Calculated properties

We ran r²SCAN on r²SCAN+rVV10 geometries on a substrate-free ZrO2 film 6 cation layers thick, cut parallel to the (-111) plane of the monoclinic P21/c crystal (clean surfaces, 1 substitutional Hf for Zr in a 44 Å² lateral cell, dopants in the second cation layer) (remark: the same calculation in r2SCAN+rVV10 missed its lab check) and found that its segregation energy from the film's middle (negative if favorable) is -0.001 eV per Hf.